Simulation summary

interstitial H in amorphous In-Si oxide (In:Si = 5:1), 155-atom sample no. 5
functional: HSE06 (relaxed in HSE06)
remark: a learned potential made the glass; not checked against measurements; the RPA puts such levels lower in energy
transition level below conduction band (+1/-1, between each charge's most stable site, counting only the hydride at -1): -1.16 eV
transition level below conduction band (+1/-1, between each charge's most stable site): -0.53 eV

F on O's site in amorphous In-Zn oxide (In:Zn = 1:3), at an O site originally bonded to Zn at 1.95 Å, Zn at 1.99 Å, Zn at 2.04 Å, In at 2.08 Å
functional: HSE06
remark: a learned potential made the glass; not checked against measurements; one site in one model; one of its charges may have a lower form; may include the glass's own relaxation; the ion has left its site, so it's more like an interstitial near a neutral vacancy; includes a lasting rearrangement of the glass
transition level below conduction band (+1/-1): -0.98 eV

fluorine incorporated in place of oxygen in an amorphous oxide of In, Ga and Zn in the atomic ratio 1:1:4, threefold O site in the pristine host, with Ga at 1.82 Å and Zn at 1.90 and 1.94 Å
functional: HSE06
remark: a learned potential made the glass; not checked against measurements; one site in one model; one of its charges may have a lower form
transition level below conduction band (+1/-1): -0.47 eV

O interstitial defect in amorphous InGaZnO$_4$, at a site where it rests at charge 0 as a peroxide ion, with O bonded to Ga at 1.87 Å, Zn at 2.24 Å, and O bonded to Zn at 2.02 Å, Zn at 2.17 Å, In at 2.31 Å
functional: HSE06 (relaxed in HSE06)
remark: a learned potential made the glass; not checked against measurements, and a related check on crystals missed; the RPA puts such levels lower in energy; one site in one model; includes a lasting rearrangement of the glass
transition level below conduction band (0/-2): 1.03 eV

self-trapped holes (a peroxide at charge +2) in amorphous In-Ga-Zn oxide (In:Ga:Zn = 1:1:2), on atoms within a few Å of an O site at the top of the valence band, originally bonded to Zn at 1.95 Å, Zn at 2.02 Å, In at 2.12 Å, In at 2.35 Å
functional: HSE06
remark: a learned potential made the glass; not checked against measurements, and a related check on crystals missed; one site in one model
transition level below conduction band (+2/0): 1.67 eV
transition level above valence band (+2/0): 0.93 eV

monoclinic As$_2$Se$_3$ in P2$_1$/c, B atom occupying an As lattice site, site 4e (3 × Se, mean bond length 2.42 Å)
functional: DD-RSH-CAM
remark: a charge may not be stable; a lower state may be missing
transition level below conduction band (0/-2): 0.05 eV

a-Ga-Zn-O (Ga:Zn = 2:1) containing an O_i defect, at a site where it rests at charge 0 as a peroxide ion, with O bonded to Ga at 1.95 Å, Zn at 2.03 Å, Ga at 2.03 Å, and O bonded to Ga at 1.99 Å, Zn at 2.22 Å
functional: HSE06
remark: a learned potential made the glass; not checked against measurements, and a related check on crystals missed; the RPA puts such levels lower in energy; one site in one model; includes a lasting rearrangement of the glass
transition level below conduction band (0/-2): 1.77 eV

a-Ga-Zn-O (Ga:Zn = 1:5) containing an O_i defect, at a site where it relaxes in charge state 0 to a peroxide ion, with O–Zn bonds of 2.02, 2.03 and 2.10 Å on one O and 1.96 and 2.16 Å on the other
functional: HSE06
remark: a learned potential made the glass; not checked against measurements, and a related check on crystals missed; a single hole may be bound too weakly; one site in one model; a lower form exists; includes a lasting rearrangement of the glass
transition level below conduction band (-1/-2): 1.47 eV
transition level above valence band (-1/-2): 1.00 eV

O-vacancy defect in an a-In-Sn-O film composition of In:Sn = 9:1 (atomic), averaged over sites
functional: HISS
remark: a learned potential made the glass; not checked against measurements; some of its traps are shallow in r2SCAN, and may ionise in a larger cell; leaves out sites that trap nothing; at some sites another trap is over 1 eV lower
transition level below conduction band (+2/0): -0.68 eV
transition level below conduction band (+2/0, after any downhill hop at each charge): -0.80 eV
transition level below conduction band (+2/0, with both charges kept at one site): -0.29 eV

interstitial O in amorphous In-Ga-Zn oxide (In:Ga:Zn = 1:2:1), at a site where it rests at charge 0 as a peroxide ion, with O bonded to Ga at 1.93 Å, Zn at 1.99 Å, and O bonded to Ga at 1.84 Å
functional: r2SCAN
remark: a learned potential made the glass; not checked against measurements, and a related check on crystals missed; a single hole may be bound too weakly; one site in one model
transition level below conduction band (0/-1): 0.87 eV
transition level below conduction band (-1/-2): 1.17 eV
transition level above valence band (0/-1): 0.84 eV
transition level above valence band (-1/-2): 0.55 eV

F on O's site in amorphous In-Ga-Zn oxide (In:Ga:Zn = 1:3:2), at an O site originally bonded to Ga at 1.85 Å, In at 2.06 Å, In at 2.12 Å, Zn at 2.47 Å
functional: HSE06
remark: a learned potential made the glass; not checked against measurements; one site in one model; one of its charges may have a lower form; the ion has left its site, so it's more like an interstitial near a neutral vacancy; it settled at another place or with other bonds
transition level below conduction band (+1/-1): -0.75 eV

a-Ga-Zn-O (Ga:Zn = 5:1) containing an O_i defect, site whose charge-0 minimum is a peroxide ion, with an Ga neighbour at 1.89 Å for one O and Ga neighbours at 1.93 and 1.96 Å for its partner O
functional: r2SCAN
remark: a learned potential made the glass; not checked against measurements, and a related check on crystals missed; a single hole may be bound too weakly; one site in one model; a lower form of another sort isn't counted
transition level below conduction band (0/-1): 0.84 eV
transition level below conduction band (-1/-2): 1.73 eV
transition level above valence band (-1/-2): 0.44 eV

interstitial O$_2$ molecule in 5:1:3 amorphous In-Ga-Zn oxide (ratio In:Ga:Zn), mean over sites next to voids
functional: HISS
remark: a learned potential made the glass; not checked against measurements, and a related check on crystals missed
transition level below conduction band (0/-2): 0.84 eV
transition level below conduction band (0/-1): 1.10 eV

fluorine incorporated in place of oxygen in an amorphous oxide of In, Ga and Zn in the atomic ratio 1:4:1, averaged over sites
functional: DD-PBE0
remark: a learned potential made the glass; not checked against measurements; some of its traps are shallow in r2SCAN, and may ionise in a larger cell
transition level below conduction band (+1/-1): -0.04 eV

F on O's site in amorphous In-Ga-Zn oxide (In:Ga:Zn = 2:1:2), at an O site originally bonded to Zn at 2.00 Å, Zn at 2.10 Å, In at 2.15 Å, In at 2.18 Å
functional: DD-PBE0
remark: a learned potential made the glass; not checked against measurements; one site in one model; includes a lasting rearrangement of the glass
transition level below conduction band (+1/-1): -1.11 eV

interstitial molecular O$_2$ in amorphous indium zinc oxide (In:Zn = 2:1), at a site beside a void where it rests at charge 0 as a triplet O$_2$ molecule, with O–Zn at 2.45 Å and O–In at 2.59 Å
functional: HSE06
remark: a learned potential made the glass; not checked against measurements, and a related check on crystals missed; one site in one model; includes a lasting rearrangement of the glass
transition level below conduction band (-1/-2): -0.04 eV

H_i defect in amorphous In-Mg-Zn oxide, cation ratio In:Mg:Zn = 3:1:2, averaged over sites
functional: HISS
remark: a learned potential made the glass; not checked against measurements; some of its traps are shallow in r2SCAN, and may ionise in a larger cell
transition level below conduction band (+1/-1): -0.44 eV
transition level below conduction band (+1/-1, after any downhill hop at each charge): -0.47 eV

LiNbO3-type TaLiO$_3$, Zn atom occupying a Li lattice site
functional: HSE06
remark: a less sure level; may be too deep; the host's gap is unsure; this method missed its lab check
transition level below conduction band (+1/0): 0.18 eV

Cd on B's site beside a vacancy of N in free-standing monolayer h-BN
functional: dielectric-dependent range-separated hybrid r2SCAN
remark: the electrons may not be bound; the conduction band edge is a weakly bound state; such values missed their lab check
transition level below conduction band (-1/-2): -0.21 eV

H_i defect in amorphous In-W-Zn oxide, cation ratio In:W:Zn = 3:1:2, realization no. 1 of the 155-atom cell
functional: DD-PBE0
remark: a learned potential made the glass; not checked against measurements
transition level below conduction band (+1/-1, between each charge's most stable site, counting only the hydride at -1): 0.01 eV
transition level below conduction band (+1/-1, between each charge's most stable site): 0.31 eV

F on O's site in amorphous In-Zn oxide (In:Zn = 1:5), mean over 5 sites with 4 Zn around the replaced O
functional: HSE06
remark: a learned potential made the glass; not checked against measurements; some of its traps are shallow in r2SCAN, and may ionise in a larger cell
transition level below conduction band (+1/-1): -1.13 eV

interstitial H in amorphous In-Sc oxide (In:Sc = 5:1), mean over sites
functional: HSE06 (relaxed in HSE06)
remark: a learned potential made the glass; not checked against measurements; the RPA puts such levels lower in energy; some of its traps are shallow in r2SCAN, and may ionise in a larger cell
transition level below conduction band (+1/-1): -0.74 eV
transition level below conduction band (+1/-1, after any downhill hop at each charge): -0.76 eV

H_i defect in amorphous In-Al-Zn oxide, cation ratio In:Al:Zn = 3:1:2, realization no. 6 of the 154-atom cell
functional: HSE06
remark: a learned potential made the glass; not checked against measurements; the RPA puts such levels lower in energy
transition level below conduction band (+1/-1, between each charge's most stable site, counting only the hydride at -1): -0.83 eV
transition level below conduction band (+1/-1, between each charge's most stable site): -0.46 eV

α-As$_2$Te$_3$, interstitial H atom
functional: HSE06
remark: a lower state may be missing; spin-orbit coupling matters here, and is left out; this method missed its lab check
transition level below conduction band (+1/-1): 0.24 eV

H_i defect in amorphous In-Ga-Sn oxide, cation ratio In:Ga:Sn = 4:1:1, mean value over samples
functional: DD-PBE0
remark: a learned potential made the glass; not checked against measurements; some of its traps are shallow in r2SCAN, and may ionise in a larger cell
transition level below conduction band (+1/-1, between each charge's most stable site): -0.52 eV

fluorine incorporated in place of oxygen in an amorphous oxide of In, Ga and Zn in the atomic ratio 3:2:1, O site, original bond lengths Ga–O 1.91 Å, In–O 2.17 and 2.21 Å, Zn–O 2.24 Å
functional: HISS
remark: a learned potential made the glass; not checked against measurements; one site in one model; one of its charges may have a lower form; includes a lasting rearrangement of the glass
transition level below conduction band (+1/-1): -0.78 eV

V_O defect in amorphous In-Ga-Zn oxide, In/Ga/Zn = 4/1/1, realization no. 3 of the 174-atom cell
functional: HISS
remark: a learned potential made the glass; not checked against measurements
transition level below conduction band (+2/0, between each charge's most stable site): -0.18 eV

O interstitial defect in amorphous In$_2$O$_3$, averaged over sites
functional: HISS
remark: a learned potential made the glass; not checked against measurements, and a related check on crystals missed
transition level below conduction band (0/-2): 1.01 eV

Cl on O's site in amorphous In-Ga oxide (In:Ga = 1:2), at an O site originally bonded to Ga at 1.88 Å, Ga at 1.94 Å, Ga at 2.03 Å, Ga at 2.07 Å
functional: r2SCAN
remark: a learned potential made the glass; not checked against measurements; one site in one model; one of its charges may have a lower form; includes a lasting rearrangement of the glass
transition level below conduction band (+1/-1): -0.87 eV

a-Ga-Zn-O (Ga:Zn = 1:2) containing an O_i defect, site stable as a peroxide ion at charge 0, where one O sits 1.96 Å from Zn and 1.98 Å from Ga and the other 1.89 Å from Ga and 2.08 Å from Zn
functional: HSE06
remark: a learned potential made the glass; not checked against measurements, and a related check on crystals missed; a single hole may be bound too weakly; one site in one model
transition level below conduction band (0/-1): 1.51 eV
transition level below conduction band (-1/-2): 1.81 eV
transition level above valence band (0/-1): 1.26 eV
transition level above valence band (-1/-2): 0.96 eV

2H-MoS$_2$ in P6$_3$/mmc, I atom occupying a S lattice site
functional: DD-RSH-CAM
remark: this method missed its lab check
transition level below conduction band (+1/0): 0.47 eV

O-vacancy defect in an a-Sn-Zn-O film composition of Sn:Zn = 1:1 (atomic), averaged over sites
functional: HSE06 (relaxed in HSE06)
remark: a learned potential made the glass; not checked against measurements; the RPA puts such levels lower in energy; some of its traps are shallow in r2SCAN, and may ionise in a larger cell
transition level below conduction band (+2/0): 0.06 eV
transition level below conduction band (+2/0, after any downhill hop at each charge): -0.19 eV
transition level below conduction band (+2/0, with both charges kept at one site): 0.21 eV